DFT results

We ran r2SCAN+rVV10 on C₁₂H₂₂N₄ [P1̄, #2] and found that its electrons per atom (filled shells, C 2p) is 2.8, its band centre from the valence band top (filled shells, C 2p) is -5.90 eV, its electrons per atom (filled shells, H 1s) is 0.7, its band centre from the valence band top (filled shells, H 1s) is -6.07 eV, its electrons per atom (filled shells, N 2p) is 3.6 and its band centre from the valence band top (filled shells, N 2p) is -4.93 eV.